First-principles data

With CCSD(T)//ωB97X-D3(BJ), we obtain for the gas-phase dissociation Ti(NMe2)(OH) → Ti(NMe2) + OH (remark: not checked against measurements; a ground state's spin is unsure) a bond dissociation energy at 0 K of 5.45 eV.
Calculations on the gas-phase dissociation BH(NMe2) → BH + NMe2 with ωB97M-V//ωB97X-D3(BJ) (remark: not checked against measurements) yield a bond dissociation energy at 0 K of 4.57 eV.
Calculations on the gas-phase dissociation IrMeCl3 → IrCl3 + CH3 with CCSD(T)//ωB97X-D3(BJ) (remark: not checked against measurements) yield a bond dissociation energy at 0 K of 2.26 eV.
With CCSD(T)//ωB97X-D3(BJ), we obtain for the gas-phase dissociation AlMe(NCO) → Al(NCO) + CH3 (remark: not checked against measurements) a bond dissociation energy at 0 K of 1.47 eV.
Calculations on the gas-phase dissociation HfCl3(OtBu) → HfCl2(OtBu) + Cl with r²SCAN-D4//ωB97X-D3(BJ) (remark: not checked against measurements) yield a bond dissociation energy at 0 K of 5.31 eV.
With ωB97M-V//ωB97X-D3(BJ), we obtain for the vapor-phase elimination of atomic H from InHF2 to give InF2 (remark: not checked against measurements) a bond dissociation energy at 0 K of 2.94 eV.
With B2GP-PLYP-D3(BJ)//ωB97X-D3(BJ), we obtain for cleavage of the HOBB(OH)2–OH bond in gas-phase B2(OH)4 (parent molecule: tetrahydroxydiboron) (remark: not checked against measurements) a bond dissociation energy at 0 K of 6.26 eV.
With B2GP-PLYP-D3(BJ)//ωB97X-D3(BJ), we obtain for the vapor-phase elimination of atomic O from CoO(OH)2 to give Co(OH)2 (remark: not checked against measurements) a bond dissociation energy at 0 K of 1.61 eV.
With ωB97M-V//ωB97X-D3(BJ), we obtain for the vapor-phase elimination of atomic Cl from CrCl4 to give CrCl3 (remark: not checked against measurements) a bond dissociation energy at 0 K of 2.26 eV.
Calculations on the gas-phase dissociation WO(NMe2)2 → WO(NMe2) + NMe2 with B2GP-PLYP-D3(BJ)//ωB97X-D3(BJ) (remark: not checked against measurements) yield a bond dissociation energy at 0 K of 4.45 eV.
Calculations on the gas-phase dissociation Co(CO)2(NO)(CNMe) → Co(CO)2(NO) + CNMe (CNMe: methyl isocyanide) with ωB97M-V//ωB97X-D3(BJ) (remark: not checked against measurements; spin-contaminated) yield a bond dissociation energy at 0 K of 1.39 eV.
With r²SCAN-D4//ωB97X-D3(BJ), we obtain for the gas-phase dissociation IrMeF → IrF + CH3 (remark: not checked against measurements; includes a large, rough spin-orbit shift; a ground state's spin is unsure) a bond dissociation energy at 0 K of 2.78 eV.
With r²SCAN-D4//ωB97X-D3(BJ), we obtain for the gas-phase dissociation GaMe(Me-amd) → GaMe + Me-amd (Me-amd: N,N'-dimethylacetamidinato) (remark: not checked against measurements) a bond dissociation energy at 0 K of 2.34 eV.
With PBE0-D3(BJ)//ωB97X-D3(BJ), we obtain for the gas-phase dissociation SiF3(NEtMe) → SiF3 + NEtMe (remark: not checked against measurements) a bond dissociation energy at 0 K of 4.30 eV.
With B2GP-PLYP-D3(BJ)//ωB97X-D3(BJ), we obtain for the vapor-phase elimination of atomic F from SiF(SH) to give Si(SH) (remark: not checked against measurements) a bond dissociation energy at 0 K of 6.07 eV.
Calculations on the gas-phase dissociation 4-ClC6H4NH2 → C6H6N (SMILES Nc1cc[c]cc1) + Cl (parent molecule: 4-chloroaniline) with r²SCAN-D4//ωB97X-D3(BJ) (remark: not checked against measurements) yield a bond dissociation energy at 0 K of 4.06 eV.
With ωB97M-V//ωB97X-D3(BJ), we obtain for the vapor-phase elimination of atomic O from AsO2 to give AsO (remark: not checked against measurements) a bond dissociation energy at 0 K of 3.51 eV.
Calculations on the gas-phase dissociation WCl5(NHMe) → WCl4(NHMe) + Cl with B2GP-PLYP-D3(BJ)//ωB97X-D3(BJ) (remark: not checked against measurements) yield a bond dissociation energy at 0 K of 2.24 eV.
With CCSD(T)//ωB97X-D3(BJ), we obtain for the gas-phase dissociation 4-NCC6H4NH2 → C7H4N (SMILES N#Cc1cc[c]cc1) + NH2 (parent molecule: 4-aminobenzonitrile) (remark: not checked against measurements) a bond dissociation energy at 0 K of 4.50 eV.
With PBE0-D3(BJ)//ωB97X-D3(BJ), we obtain for the gas-phase dissociation Co(CO)2(NO)(NCMe) → Co(CO)2(NCMe) + NO (NCMe: acetonitrile) (remark: not checked against measurements) a bond dissociation energy at 0 K of 1.84 eV.
Calculations on the gas-phase dissociation SnMe3(SiH3) → SnMe3 + SiH3 with r²SCAN-D4//ωB97X-D3(BJ) (remark: not checked against measurements) yield a bond dissociation energy at 0 K of 2.66 eV.
With PBE0-D3(BJ)//ωB97X-D3(BJ), we obtain for the Al–S bond in gas-phase AlS (remark: not checked against measurements) a bond dissociation energy at 0 K of 4.19 eV.
Calculations on the gas-phase dissociation SiClI2 → SiI2 + Cl with r²SCAN-D4//ωB97X-D3(BJ) (remark: not checked against measurements) yield a bond dissociation energy at 0 K of 3.19 eV.
Calculations on the gas-phase dissociation GaMeI → GaI + CH3 with B2GP-PLYP-D3(BJ)//ωB97X-D3(BJ) (remark: not checked against measurements) yield a bond dissociation energy at 0 K of 0.90 eV.